1. gaseous Zr(NMe2)(OH)3⁺, doublet, cation of: (dimethylamido)trihydroxozirconium: ωB97X-D3(BJ) Zr-N internuclear distance 2.252 Å, center-to-ligand Zr-O separation 1.897 Å, smallest nitrogen–zirconium–oxygen angle 102 deg, largest angle subtended at Zr by N and O 104 deg, smallest O–Zr–O valence angle 114 deg, maximum O–Zr–O valence angle 116 deg
2. gaseous Zr(NH2)4, name: tetraamidozirconium: ωB97X-D3(BJ) center-to-ligand Zr-N separation 2.051 Å, smallest N–Zr–N valence angle 108 deg, maximum N–Zr–N valence angle 110 deg
3. gaseous Zr(NMe2)(OH)⁺, doublet, cation of: (dimethylamido)(hydroxo)zirconium: ωB97X-D3(BJ) Zr-N internuclear distance 1.929 Å, Zr-O internuclear distance 1.861 Å, angle subtended at Zr by N and O 106 deg
4. third transition state in the aqueous cleavage of the Zr-N bond of ZrF3-NHZr(OH)3 (a cluster model of the oxidised surface of a nitride of Zr) by HF2⁻, 3 further explicit waters, etchant at 1 mol/L, a path on which the metal first binds the new group; at this point: Zr-N breaks: B3LYP-D4/C-PCM length of the Zr–N bond to the leaving group 3.424 Å, imaginary frequency (absolute value) 114 1/cm
5. gaseous Zr(NMe2)2(OH), name: bis(dimethylamido)(hydroxo)zirconium: ωB97X-D3(BJ) center-to-ligand Zr-N separation 2.042 Å, Zr-O internuclear distance 1.952 Å, angle N-Zr-N 122 deg, smallest nitrogen–zirconium–oxygen angle 115 deg, largest angle subtended at Zr by N and O 123 deg